First-principles data

Calculations on Ru4AuAl5 in P4/mmm with DFT-r2SCAN yield a worst-axis resistivity scaling figure of merit ρ_0 × λ of 21.0 ×10⁻¹⁶ Ω m².

Calculations on Ba₄Mg in I4/mmm, #139 with DFT-r2SCAN yield a mean atoms-in-molecules (AIM) basin volume for Ba of 58.5 Å³ and a mean atoms-in-molecules (AIM) basin volume for Mg of 55.0 Å³.